First-principles data

Compound, Symmetry, Functional, Result
rhombohedral Rb2Nb(IO3)6, "R-3, no. 148", DFT-r2SCAN, magnetisation 0.026 T
monoclinic Cs5TlBr6, "C2/m, no. 12", r²SCAN+rVV10, distance to the next valence band 0.49 eV
tetragonal SrLaAu2, "P4/mmm, no. 123", DFT-r2SCAN, volume 28 Å³ per atom
monoclinic Rb2NiPd2O6, "C2/m, no. 12", r²SCAN+U, hole mass (along b) 11 m_e; hole mass (normal to the bc plane) 12 m_e; hole mass (along c) 27 m_e
monoclinic Pt2VSe6, "P2_1/m, no. 11", r²SCAN+rVV10, states at the Fermi level per eV per atom of its element (Pt 5d) 0.037; states at the Fermi level per eV per atom of its element (V 3d) 0.39; states at the Fermi level per eV per atom of its element (Se 4p) 0.16
rhombohedral CrAu4Zn3, "R-3m, no. 166", DFT-r2SCAN, energy of formation -0.2 eV per atom
Pt9Ag3B5, P-62m, DFT-r2SCAN, permittivity at 633 nm (ε1) -0.41; permittivity at 633 nm (ε2) 23
tetragonal Pd2MnAl, "P4/mmm, no. 123", DFT-r2SCAN, permittivity at 633 nm (ε1) -1.3; permittivity at 633 nm (ε2) 13
ZrV4W, F-43m, DFT-r2SCAN, interband ε2 (0.5 eV) 63; interband ε2 (0.75 eV) 55; interband ε2 (1 eV) 43; interband ε2 (1.25 eV) 37; interband ε2 (1.5 eV) 39; interband ε2 (2 eV) 42
monoclinic La6P2NS3, "C2/m, no. 12", r²SCAN+rVV10, states at the Fermi level 0.36 per eV per atom
orthorhombic ZnNiRhO4, "Imma, no. 74", r²SCAN+U, log moment slope with log volume 0.70; hydrostatic bulk modulus 182 GPa
hexagonal Hf3Pt2CuZn3, "P-62m, no. 189", DFT-r2SCAN, plasma frequency 3.67 eV; rms Fermi velocity 3.74 ×10⁵ m/s; resistivity times mean free path 16.2 ×10⁻¹⁶ Ω m²; lowest plasma frequency 2.24 eV; highest plasma frequency 5.51 eV; resistivity times mean free path along best axis 8.00 ×10⁻¹⁶ Ω m²
C17H12BrN3O6, P-1, r²SCAN+rVV10, "electrons per atom (filled shells, C 2p) 2.7; band centre from the valence band top (filled shells, C 2p) -4.95 eV; electrons per atom (filled shells, H 1s) 0.6; band centre from the valence band top (filled shells, H 1s) -5.61 eV; electrons per atom (filled shells, O 2p) 4.3; band centre from the valence band top (filled shells, O 2p) -4.12 eV"
Ti6TaMo2, C2/m, DFT-r2SCAN, calculated band gap with spin-orbit coupling 0.00 eV
monoclinic La2Ru2GaSn, "Cm, no. 8", DFT-r2SCAN, states at the Fermi level per eV per atom of its element (Sn 5p) 0.64
rhombohedral Mg5Nb3N8, "R-3m, no. 166", DFT-r2SCAN, field gradient Vzz (Nb) 4.13 ×10²¹ V/m²; field gradient's asymmetry (Nb) 0.09; quadrupole coupling size (Nb) 31.9 MHz; highest NQR line (Nb) 5.32 MHz